DFT results

[r2SCAN] Dy5Mo(BO3)6 [P-3] (remark: 4f moments left out): energetic preference for ferromagnetism over the lowest-lying alternative ordering = -3 meV per magnetic atom
[r2SCAN+U] Zn6Ni23FeO30 [Cm]: energetic preference for ferromagnetism over the lowest-lying alternative ordering = -81 meV per magnetic atom
[r2SCAN] Mn5Ga2N [Cmmm]: energetic preference for ferromagnetism over the lowest-lying alternative ordering = -117 meV per magnetic atom
[r2SCAN] ScNbFeAl3 [R-3m]: energetic preference for ferromagnetism over the lowest-lying alternative ordering = 71 meV per magnetic atom
[r2SCAN+U] Mn2InSbO6 [R3]: energetic preference for ferromagnetism over the lowest-lying alternative ordering = -12 meV per magnetic atom
[r2SCAN+U] CuTa16Mo7O48 [P1] (remark: the magnetic order is undecided): energetic preference for ferromagnetism over the lowest-lying alternative ordering = -6 meV per magnetic atom
[r2SCAN+U] Co8OsO4(SO4)7 [Pm] (remark: the magnetic order is undecided): energetic preference for ferromagnetism over the lowest-lying alternative ordering = -4 meV per magnetic atom